- hcp Ru(0001) / 3 atomic planes of O-terminated rutile RuO2(100) / hcp Ru(0001) junction, from bottom to top, 12:5:12 cell coincidence, strain no more than 3%, close-packed rows aligned: RPBE (remark: the same calculation in r2SCAN missed its lab check; an idealized interface; a layer is distorted or partly rebuilt; a lower structure may exist) work of adhesion of the interface between the lower Ru and the RuO2 layer 2.49 J/m²